DFT results

Crystal; Case; Theory; Remark; Reaction energy of the ligand's uptake [eV]
HfF4(100) with one added HfF4 unit; reaction Hf(NMe2)* + F* + Ga(NMe2)3(g) → Hf(NMe2)2* + GaF(NMe2)2(g) at the added Hf atom (originally bonded to 6 F), 1.52 nm^2 surface supercell; rev-vdW-DF2//r2SCAN+rVV10; not checked against measurements; 0.39
F-terminated m-ZrO2(-111) (18.0 F nm⁻²); "reaction Zr(acac)3* + F* + Sn(acac)2(g) → Zr(acac)4* + SnF(acac)(g) at a top Zr atom (originally bonded to 6 F; already out on the surface, 6.4 Å from its lattice site), after surface restructuring, in a cell of 1.33 nm²"; r2SCAN+rVV10; "not checked against measurements; a state may be metastable; crowded by its periodic images; the surface has many rebuilt forms, and lower ones may exist; the surface is metastable, as it has a lower form"; 0.43
sixfold-coordinated site on the α-AlF3 (01-12) surface; reaction Al* + F* + Zn(C2H5)2(g) → Al(C2H5)* + ZnF(C2H5)(g) at a top Al atom (originally bonded to 6 F), 1.92 nm^2 surface supercell; RPBE//r2SCAN+rVV10; not checked against measurements; 0.94